r2SCAN run on BaPtGaSn2 [I4mm] finished: electronic DOS in a window of about ±0.4 eV centered on the Fermi energy = 0.356 states/eV per atom
PBEsol run on orthorhombic Ag1 Ru5 Sc6 [Immm] finished: electronic DOS in a window of about ±0.4 eV centered on the Fermi energy = 0.619 states/eV per atom, shear modulus (VRH average) = 59.71 GPa, E_Hill = 157.6 GPa, Poisson's ratio (Voigt–Reuss–Hill average) = 0.319, isotropic aggregate VP = 5.484 km/s, transverse wave speed cT in a polycrystalline solid = 2.825 km/s
r²SCAN+SOC run on monoclinic In1 Pd5 Sc6 [C2/m] finished: electronic DOS in a window of about ±0.4 eV centered on the Fermi energy = 0.652 states/eV per atom
PBEsol run on trigonal ordered Zr0.75Ti0.25As [P3m1], neutral vacancy on the Zr sublattice (V_Zr) (site 2 of 3), supercell size: 32 atoms finished: electronic DOS in a window of about ±0.4 eV centered on the Fermi energy = 0.437 states/eV per atom
SG4 run on SrRu2GeAs [I4mm], Au substituting for Ru, 1 in 10 finished: electronic DOS in a window of about ±0.4 eV centered on the Fermi energy = 0.404 states/eV per atom
PBEsol run on tetragonal Al4 Fe3 Zn1 [P4/mmm], neutral Al-on-Fe antisite (Al_Fe) (site 1 of 3), supercell size: 32 atoms (remark: doubtful) finished: electronic DOS in a window of about ±0.4 eV centered on the Fermi energy = 0.666 states/eV per atom, degree of spin polarisation around EF = -9.35 %, total spin magnetic moment of the cell = 1.798 μ_B, largest on-site spin moment = 1.353 μ_B
HSE06 run on cubic Cu2 O1 Ti4 [Fd-3m] finished: electronic DOS in a window of about ±0.4 eV centered on the Fermi energy = 0.336 states/eV per atom, degree of spin polarisation around EF = -11.08 %, largest on-site spin moment = 0.489 μ_B
LDA run on tetragonal Cu1 Ir3 [P4/mmm], substitutional Rh on the Ir site (Rh_Ir) (next to 12 Ir), doped with 8.33% rhodium finished: electronic DOS in a window of about ±0.4 eV centered on the Fermi energy = 0.867 states/eV per atom
r2SCAN run on triclinic Al13 Ga9 Sr6 Zn2 [P1], closely spaced impurity pair finished: electronic DOS in a window of about ±0.4 eV centered on the Fermi energy = 0.228 states/eV per atom, pair interaction energy (negative = attractive) = -0.076 eV
rev-vdW-DF2 run on cubic Ca3 In1 O1 [Pm-3m] finished: electronic DOS in a window of about ±0.4 eV centered on the Fermi energy = 0.552 states/eV per atom
BEEF-vdW run on tetragonal Al1 Cu1 V2 [P4/mmm] finished: electronic DOS in a window of about ±0.4 eV centered on the Fermi energy = 0.890 states/eV per atom
AM05 run on Sr2PtNi3Ge4 [C222] finished: electronic DOS in a window of about ±0.4 eV centered on the Fermi energy = 0.583 states/eV per atom
MS2 run on tetragonal Ge2 Ni2 Pt1 Rh1 [P4mm] finished: electronic DOS in a window of about ±0.4 eV centered on the Fermi energy = 0.499 states/eV per atom
TM run on Sc2NS [P63/mmc] finished: electronic DOS in a window of about ±0.4 eV centered on the Fermi energy = 0.357 states/eV per atom
HISS run on cubic B1 Ir6 Ti2 [Fm-3m], neutral vacancy on the Ir sublattice (V_Ir), supercell size: 36 atoms finished: electronic DOS in a window of about ±0.4 eV centered on the Fermi energy = 0.234 states/eV per atom
LDA run on tetragonal Cu1 Ir2 O6 [P4_2/mnm] finished: electronic DOS in a window of about ±0.4 eV centered on the Fermi energy = 0.668 states/eV per atom